w-ZnO:Be with Be at 25% of cation sites, (0001) thin film under +2% biaxial strain, one quasirandom Zn36Be12O48 supercell, monodomain state
functional: r²SCAN+rVV10
remark: this method missed its lab check
piezoelectric charge constant d33,f of a clamped film, perpendicular to the film plane: 7.06 pm/V

gaseous ReF3, name: rhenium trifluoride
functional: binary-encounter-Bethe (BEB) theory on Hartree-Fock orbitals with an ωB97M-V threshold
remark: not checked against measurements; Hartree-Fock's electronic state may differ from DFT's
⟨σ_ion v⟩ for Maxwellian electrons at kT_e = 2 eV: 1.4e-16 m³/s
⟨σ_ion v⟩ for Maxwellian electrons at kT_e = 3 eV: 1e-15 m³/s
⟨σ_ion v⟩ for Maxwellian electrons at kT_e = 5 eV: 6.6e-15 m³/s
⟨σ_ion v⟩ for Maxwellian electrons at kT_e = 10 eV: 3.7e-14 m³/s